{"compound": "Ta5WMo4", "space_group": "P4/mmm", "system": "(110) surface, 9.0 Å film", "method": "EAM (force field)", "E_surf [J/m2]": 2.17}
{"compound": "FeIrPt6(100) surface", "space_group": "I4/mmm, no. 139", "system": "9.6 Å thin film", "method": "HISS", "remark": "doubtful: it includes the strain energy of another functional's geometry", "E_surf [J/m2]": 2.40}
{"compound": "Ba2HoTaO6", "space_group": "Fm-3m", "system": "(110) surface, 5.9 Å film", "method": "DFT (PBEsol)", "E_surf [J/m2]": 1.25}
{"compound": "CaYSeS(11-20) surface", "space_group": "R3m, no. 160", "system": "5.9 Å thin film", "method": "DFT-LDA", "remark": "doubtful: it includes the strain energy of another functional's geometry", "E_surf [J/m2]": 1.19}
{"compound": "Mn3Ir(111) surface", "space_group": "Pm-3m, no. 221", "system": "8.2 Å thin film", "method": "DFT-LDA", "remark": "doubtful: it includes the strain energy of another functional's geometry", "E_surf [J/m2]": 2.84}
{"compound": "InSnBi(100) surface", "space_group": "I4mm, no. 107", "system": "9.0 Å thin film", "method": "SOGGA", "remark": "doubtful: it includes the strain energy of another functional's geometry", "E_surf [J/m2]": 0.55}
{"compound": "damiaoite (PtIn2)", "system": "(311) surface, 9.6 Å thin film", "method": "N12", "remark": "doubtful: it includes the strain energy of another functional's geometry", "E_surf [J/m2]": 1.08}
{"compound": "PdAuNiSn2(11-20) surface", "space_group": "P3m1, no. 156", "system": "6.6 Å thin film", "method": "DFT (PBEsol)", "E_surf [J/m2]": 0.96}
{"compound": "Pt2GeSn", "space_group": "Pmmn", "system": "(100) surface, 4.0 Å film", "method": "MS-B86bl", "remark": "doubtful: it includes the strain energy of another functional's geometry", "E_surf [J/m2]": 0.82}
{"compound": "Mg2GeO4", "space_group": "Pbam", "system": "(010) surface, 4.5 Å film", "method": "DFT-LDA", "remark": "doubtful: it includes the strain energy of another functional's geometry", "E_surf [J/m2]": 1.89}
{"compound": "Ag6Al(001) surface", "space_group": "I4/mmm, no. 139", "system": "13.5 Å thin film", "method": "EAM (force field)", "E_surf [J/m2]": 0.98}
{"compound": "YCoGe2", "space_group": "Cmcm", "system": "(001) surface, 4.1 Å film", "method": "r2SCAN meta-GGA", "remark": "doubtful: it includes the strain energy of another functional's geometry", "E_surf [J/m2]": 1.25}
{"compound": "Cs2RuCl6", "space_group": "Fm-3m", "system": "(110) surface, 14.3 Å film", "method": "AM05", "remark": "doubtful: it includes the strain energy of another functional's geometry", "E_surf [J/m2]": 0.13}
{"compound": "Cu2NiO3(010) surface", "space_group": "Pmmn, no. 59", "system": "18.7 Å thin film", "method": "r2SCAN meta-GGA", "remark": "not the ground state; doubtful: it includes the strain energy of another functional's geometry", "E_surf [J/m2]": 1.26}
{"compound": "BaHOCl", "space_group": "Pnma", "system": "(010) surface, 9.5 Å film", "method": "vdW-DF-cx", "remark": "doubtful: it includes the strain energy of another functional's geometry", "E_surf [J/m2]": 0.44}
{"compound": "Ru2Ir3Co2(100) surface", "space_group": "C2/m, no. 12", "system": "4.3 Å thin film", "method": "DFT (PBEsol)", "E_surf [J/m2]": 2.82}
{"compound": "Ta5Rh4Pt(101) surface", "space_group": "P4/mmm, no. 123", "system": "5.6 Å thin film", "method": "HSE06 hybrid DFT", "remark": "doubtful: it includes the strain energy of another functional's geometry", "E_surf [J/m2]": 2.82}
{"compound": "NaAgF2(100) surface", "space_group": "C2/m, no. 12", "system": "10.9 Å thin film", "method": "HSE06 hybrid DFT", "E_surf [J/m2]": 0.17}
{"compound": "InGa3N2As2(010) surface", "space_group": "Cm, no. 8", "system": "9.0 Å thin film", "method": "HSE06 hybrid DFT", "remark": "doubtful: it includes the strain energy of another functional's geometry", "E_surf [J/m2]": -0.26}
{"compound": "Ca2ZnO3(100) surface", "space_group": "Immm, no. 71", "system": "9.7 Å thin film", "method": "r²SCAN+D3(BJ)-ATM", "E_surf [J/m2]": 1.71}
{"compound": "RhTaO4", "space_group": "P2/c", "system": "(001) surface, 5.1 Å film", "method": "r²SCAN+rVV10", "E_surf [J/m2]": 1.90}
{"compound": "BaCu2P2(100) surface", "space_group": "P4/nmm, no. 129", "system": "4.2 Å thin film", "method": "HSE06 hybrid DFT", "remark": "doubtful: it includes the strain energy of another functional's geometry", "E_surf [J/m2]": 0.67}
{"compound": "MgY2Ag(110) surface", "space_group": "P4/mmm, no. 123", "system": "7.8 Å thin film", "method": "r²SCAN+SOC", "remark": "doubtful: it includes the strain energy of another functional's geometry", "E_surf [J/m2]": 1.08}
{"compound": "In3AlN2As2", "space_group": "Cm", "system": "(010) surface, 7.3 Å film", "method": "r²SCAN+rVV10", "remark": "doubtful: it includes the strain energy of another functional's geometry", "E_surf [J/m2]": 0.55}